First-principles data

Formula & Symmetry & Functional & Shear modulus [GPa] & Young's modulus [GPa] \\
\hline
Sr2La2O5 & No. 15 & r²SCAN & 20 & 56 \\
NdIrSi3 & No. 107 & r²SCAN & 70 & 179 \\
VW & No. 65 & r²SCAN & 81 & 220 \\
BaB2Se6 & Cmce & r2SCAN+rVV10 & 13 & 34 \\
NiGeTeO6 & No. 163 & r2SCAN+U & 82 & 211 \\
NaGaTe2 & No. 140 & r2SCAN+rVV10 & 10 & 28 \\
BaSb2O(BO3)2 & No. 62 & r²SCAN & 14 & 36 \\
RbReO4 & I41/a & r2SCAN+rVV10 & 12 & 30 \\
V3SiN & Cmcm & r²SCAN & 120 & 308 \\
YRe2SiC & No. 62 & GGA-PBEsol & 92 & 242 \\
FeIn3Ti2O10 & No. 4 & r2SCAN+U & 92 & 238 \\
Sr5Sn2As6 & No. 55 & r2SCAN+rVV10 & 27 & 67 \\